Calculated properties

C12H11ClN4O4 [P-1, triclinic] | r2SCAN+rVV10 shifted to the HSE06 gap | direct absorption onset at α = 1 μm⁻¹ 3.01 eV | calculated absorption edge offset above Eg 0.22 eV | direct absorption onset at α = 10 μm⁻¹ 3.99 eV | direct optical absorption coefficient α at λ = 589 nm 0.00 per μm | ideal PCE at 0.5 μm absorber thickness (direct transitions only) 4.0 %
Li2ScPuTe4 [P2/m] | r2SCAN+rVV10 | mean Bader basin volume V_Bader of Li 4.3 Å³ | mean Bader basin volume V_Bader of Sc 12.1 Å³ | mean Bader basin volume V_Bader of Pu 22.5 Å³ | mean Bader basin volume V_Bader of Te 44.7 Å³
Zr4Sc15Y [P4/mmm, tetragonal] | r2SCAN meta-GGA | mean atoms-in-molecules (AIM) charge on Y 0.58 e | mean atoms-in-molecules (AIM) charge on Sc 0.63 e | mean atoms-in-molecules (AIM) charge on Zr -2.49 e
CrTiO4 [P2/c] | r2SCAN+U | me* 2.20 m_e
CaMgGa6 [Pmm2] | r2SCAN meta-GGA (remark: metallic, and in good metals electrons carry most of the heat) | Pugh's ratio B/G 3.60 | longitudinal speed of sound 3.84 km s⁻¹ | transverse sound velocity 1.73 km s⁻¹ | average sound velocity 1.95 km s⁻¹ | Debye temperature (ΘD) 215 K | minimal lattice thermal conductivity (k_min) 0.56 W/m-K
BaCuFeCmO5 [P4mm, tetragonal] | HSE06 hybrid DFT | largest site-projected moment magnitude in the curium atomic spheres 6.52 μB | max. abs. magnetic moment per Fe atom (within atomic spheres) 3.75 μB | max. abs. magnetic moment per Cu atom (within atomic spheres) 0.68 μB | max. abs. magnetic moment per O atom (within atomic spheres) 0.23 μB
LaSbSe [Imm2] | r2SCAN+rVV10 | mean atomic volume 28 Å³/atom
CdCaBaP2 [Cmc2_1, orthorhombic] | HSE06 hybrid DFT | calculated band gap Eg 1.5 eV
PtCoAgO4 [Imma, orthorhombic] | r2SCAN+U | DOS effective mass md* of the conduction band 2.7 m_e | conduction-band effective DOS at room temperature 1.1e+20 cm^-3 | energy separation between the two lowest conduction bands 0.17 eV | mh* 6.1 m_e | mh* (DOS) 13 m_e | effective DOS Nv (T = 300 K) 1.1e+21 cm^-3
InCa2NaF8 [Pmmm, orthorhombic] | r2SCAN meta-GGA | electric field gradient (EFG) Vzz at sodium nuclei -0.96 ×10²¹ V/m² | ηQ(Na) 0.56 | size of the Na NMR quadrupolar coupling CQ 2.41 MHz | max. NQR freq. (Na) 1.27 MHz | electric field gradient (EFG) Vzz at calcium nuclei 1.31 ×10²¹ V/m² | ηQ(Ca) 0.39
C11H11BrO2S [Cc, monoclinic] | r2SCAN+rVV10 | splitting of the top two valence bands 0.00 eV
CoTeCl [C2/m, monoclinic] | r2SCAN+rVV10 shifted to the HSE06 gap | calculated absorption edge offset above Eg 0.36 eV | direct absorption onset at α = 10 μm⁻¹ 2.13 eV | direct optical absorption coefficient α at λ = 589 nm 7.0 per μm | ideal PCE at 0.5 μm absorber thickness (direct transitions only) 18.4 %
Ga2MnSc6 [P-62m, hexagonal] | r2SCAN meta-GGA | Drude plasma energy ħΩ_p 2.69 eV | root-mean-square Fermi velocity 3.14 ×10⁵ m/s | resistivity–mean free path product (ρλ) 24.2 ×10⁻¹⁶ Ω m² | ħω_p,min 1.09 eV | maximum plasma frequency 4.39 eV | ρλ along the most favorable axis 9.70 ×10⁻¹⁶ Ω m²
Ti5C4O [R-3m, rhombohedral] | r2SCAN meta-GGA | imaginary part of the interband dielectric function at 3 eV 12 | imaginary part of the interband dielectric function at 5 eV 11
Cu5SbCl12 [C2/m, monoclinic] | r2SCAN+rVV10 | net magnetization 0.0 μ_B/atom
ordered Hf0.25Zr0.75Si [Pm, monoclinic] | r2SCAN meta-GGA | reflectance at a wavelength of 450 nm 44 % | reflectance at a wavelength of 550 nm 48 % | reflectance at a wavelength of 633 nm 52 % | reflectance at a wavelength of 650 nm 53 %